Simulation summary

When a free-standing 0.64 nm thick (111) film of TaC (Fm-3m) (5 atomic layers, both faces Ta-terminated) is calculated with r2SCAN, the g(EF), electronic density of states per atom at the Fermi level is 0.431 states/(eV atom).
We ran PBEsol + non-self-consistent spin-orbit coupling on rescaled r²SCAN geometries on a free-standing (100) slab, 0.73 nm thick, of AlPt (P213) (6-atomic-layer slab, both surfaces Al/Pt-terminated and cut 0.92 Å above the next Al/Pt layer, ordered N adlayer on the top surface at 4.2 atoms/nm²) and found that its N(EF) per atom of the conductor is 0.347 states/(eV atom).
When a free-standing (001) slab, 1.14 nm thick, of tantalum monophosphide (I41md) (8 atomic planes, different top and bottom terminations (top: Ta), ordered array of 9 H adatoms per nm² on the upper surface) is calculated with r2SCAN, the N(EF) per atom of the conductor is 0.402 states/(eV atom).
When Al randomly substituted for Si in titanium disilicide (Fddd) (Si-site fraction 18%, overall site fraction 11.9/100) is calculated with r²SCAN on PBEsol geometries, the g(EF), electronic density of states per atom at the Fermi level is 0.46 states/(eV atom).
When a freestanding NW (wire axis ∥ [110], D = 0.55 nm) of ditungsten nitride (I41/amd) (12 atoms/cell, cell formula W8N4) is calculated with PBEsol on rescaled r²SCAN geometries (remark: partly reconstructed from the ideal cut; functionals differ widely on its moments; its moments gain little, and may vanish with more k-points), the g(EF), electronic density of states per atom at the Fermi level is 0.614 states/(eV atom).
When a free-standing 0.48 nm diameter [110] nanowire of Al3Hf (I4/mmm) (D022 structure, 6 atoms per repeat, as Al4Hf2) is calculated with RPBE on rescaled r²SCAN geometries (remark: partly reconstructed from the ideal cut), the g(EF), electronic density of states per atom at the Fermi level is 0.463 states/(eV atom).
We ran RPBE on rescaled r²SCAN geometries on a free-standing 0.94 nm diameter [110] nanowire of Al3Ti (I4/mmm) (D022 structure, 24 atoms per repeat, as Al18Ti6) and found that its g(EF), electronic density of states per atom at the Fermi level is 0.651 states/(eV atom).
We ran r²SCAN on PBEsol geometries on Ru50Ta50 in the amorphous state (melt-quench model) (remark: a learned potential made the glass) and found that its electronic DOS N(εF) per atom is 0.70 states/(eV atom).
When a free-standing (0001) slab, 1.32 nm thick, of niobium disilicide (P6222) (6-atomic-layer-thick film) is calculated with PBEsol + non-self-consistent spin-orbit coupling on rescaled r²SCAN geometries, the g(EF), electronic density of states per atom at the Fermi level is 0.661 states/(eV atom).
When a free-standing 1.19 nm thick (101) film of MoSi2 (I4/mmm) (12 atomic layers, both faces Si-terminated and cut 0.99 Å above the next Mo layer, with 7.4 Cl atoms/nm² adsorbed in an ordered layer on the top face) is calculated with r2SCAN, the N(EF) per atom of the conductor is 0.218 states/(eV atom).
We ran PBEsol + non-self-consistent spin-orbit coupling on rescaled r²SCAN geometries on a free-standing (0001) slab, 0.98 nm thick, of tantalum heminitride (P-3m1) (6 atomic layers, Ta termination top and bottom, bulk-truncated d12(Ta–N) = 1.26 Å) and found that its g(EF), electronic density of states per atom at the Fermi level is 0.496 states/(eV atom).
When a free-standing 1.93 nm thick (0001) film of Al3Ir (P63/mmc) (15 atomic layers, both faces Al-terminated and cut 1.32 Å above the next Al/Ir layer) is calculated with r2SCAN (remark: magnetic here, unlike the bulk, perhaps spuriously), the g(EF), electronic density of states per atom at the Fermi level is 0.212 states/(eV atom).